First-principles data

* tetragonal V-Au-Cu compound VAu7Cu8 in I4/mmm, intermediate pair configuration: DFT (LDA) (remark: doubtful: it includes the strain energy of another functional's geometry) pairwise interaction energy ΔE_int (positive = repulsive) -0.268 eV
* monoclinic Pb4Mg2Se5I in P2/m, near pair: r2SCAN+SOC (remark: doubtful: the cells may differ in a second way, such as a distortion that only some of them made, so their differences needn't come from the stated change) pairwise interaction energy ΔE_int (positive = repulsive) -0.212 eV
* Zr2Sc16As6P9S3 in P1, far pair: PET-OMat-S (machine-learned potential) (remark: doubtful: the cells may differ in a second way, such as a distortion that only some of them made, so their differences needn't come from the stated change) pairwise interaction energy ΔE_int (positive = repulsive) -0.083 eV
* trigonal Al6Ga10PSe13S2 in P3m1, far configuration: r2SCAN+D4 pairwise interaction energy ΔE_int (positive = repulsive) -0.133 eV
* monoclinic Pt6Te7I in Pm, intermediate pair configuration: HISS (remark: doubtful: it includes the strain energy of another functional's geometry) pairwise interaction energy ΔE_int (positive = repulsive) 0.069 eV
* triclinic Bi2In9Y6La3Te16 in P1, intermediate pair configuration: r2SCAN+SOC (remark: doubtful: it includes the strain energy of another functional's geometry) pairwise interaction energy ΔE_int (positive = repulsive) 0.059 eV
* orthorhombic Sr3Ba12P2Te13 in Fmm2, near pair: SevenNet-0 (machine-learned potential) pairwise interaction energy ΔE_int (positive = repulsive) 0.125 eV
* LuCd8S9 in Cm, close pair: DFT-HSE06 (remark: doubtful: it includes the strain energy of another functional's geometry) pairwise interaction energy ΔE_int (positive = repulsive) 0.553 eV
* monoclinic BiSb11Te12 in C2/m, far configuration: rVV10 pairwise interaction energy ΔE_int (positive = repulsive) -0.002 eV
* monoclinic V2Sr3AsO7 in Cm, near pair: DFT-HSE06 (remark: doubtful: it includes the strain energy of another functional's geometry) pairwise interaction energy ΔE_int (positive = repulsive) -2.912 eV
* triclinic Os3Ag3K3I2Cl16 in P1, near pair: DFT-HSE06 (remark: doubtful: it includes the strain energy of another functional's geometry) pairwise interaction energy ΔE_int (positive = repulsive) -0.058 eV
* orthorhombic Ir-Al-Co compound Ir8Al7Co in Cmmm, intermediate pair configuration: CHGNet 0.3.0 (machine-learned potential) pairwise interaction energy ΔE_int (positive = repulsive) 0.084 eV